AgCu2MnSe4 in I-42m, #121, point defect Pt_Mn, 1 in 4 / DFT-r2SCAN / N(E) within ~0.4 eV of EF 0.613 states/eV per atom / electron spin polarization in an energy window around EF 25.61 % / total magnetic moment per cell 7.913 Bohr magnetons / highest spin moment of any atom 3.911 Bohr magnetons
Al3In4N7 in I-4m2, #119, point defect C_N (site 3 of 4), 7.14% C / DFT-r2SCAN / unit-cell parameter a 3.323 Å / unit-cell edge length c 33.70 Å / average distance from the dopant site to its 4 nearest neighbors 2.084 Å / change in cell volume per atom 0.965 %
gallium(II) selenide, 2D slab / DFT-HSE06 / theoretical largest Eg near the Fermi energy 2.924 eV / theoretical HOMO-LUMO energy gap ΔEHL 2.924 eV
BaHAt in P4/nmm, (100) surface, 11.8 Å film / mBEEF / IP 4.97 eV
Co3Fe2Ge in P-3m1, #164, neutral point defect V_Ge, 36-atom cell / DFT-r2SCAN / average outward displacement of the defect's nearest neighbors -0.025 Å / maximum host-atom displacement 0.035 Å
Cu2MoTe4 in I-4, neutral Te vacancy, 35-atom cell / r2SCAN+rVV10 / average outward displacement of the defect's nearest neighbors -0.072 Å / maximum host-atom displacement 0.303 Å
CN2Zr8 in C2/m, #12 / MS-B86bl / N(E) within ~0.4 eV of EF 0.651 states/eV per atom
N8Si3Sn3 in Imm2, #44 / DFT-HSE06 (remark: doubtful: two programs disagree under PBEsol) / enthalpy of formation -0.18 eV atom⁻¹
CNTi2W2 (100) surface in I-4m2, #119, 6.3 Å film / DFT-PBEsol (remark: doubtful: this method may have relaxed the cell to another structure than the given one) / N(E) within ~0.2 eV of EF 0.816 states/eV per atom
PtZnZr in P-62m, #189 / DFT-r2SCAN / mass density 11.20 g/cc / average nearest-neighbour interatomic distance 2.682 Å / unit-cell parameter a 7.159 Å / unit-cell edge length c 3.526 Å / avg. distance from Zr to its 11 NNs 2.941 Å
Ge3Ru4Ti in I4/mmm, #139 / r2SCAN+SOC (remark: doubtful: it includes the strain energy of another functional's geometry) / enthalpy of formation -0.47 eV atom⁻¹
FePt3 in I4/mmm, #139 / DFT-r2SCAN / unit-cell parameter a 3.898 Å / unit-cell edge length c 7.755 Å / mass density 18.07 g/cc / average nearest-neighbour interatomic distance 2.749 Å / shortest interatomic distance d_min 2.749 Å; vs measured: FePt3 (isoferroplatinum, Pm-3m): density = 18.41 g/cm³ (calculated from X-ray cell)
gallium sesquisulfide, point defect Co_Ga (6-fold site) in a sheet, 1 in 16 / MACE-MPA-0 (machine-learned potential) / ΔE_sub 1.04 eV
Y2HfPt3Si4 in P-4m2 / DFT (LDA) / N(E) within ~0.4 eV of EF 0.353 states/eV per atom
NbOSc3 in R-3m, #166, point defect Ta_Nb, 1 in 7 / DFT-PBEsol / N(E) within ~0.4 eV of EF 1.060 states/eV per atom
Cs5AuAs2 in R-3m / SOGGA11 / C44 2.42 GPa / ν (Hill average) 0.409 / longitudinal wave velocity of the polycrystalline aggregate 1.545 km s⁻¹ / transverse sound velocity vt of the polycrystalline aggregate 0.607 km s⁻¹ / Debye temperature from elastic constants 55.11 K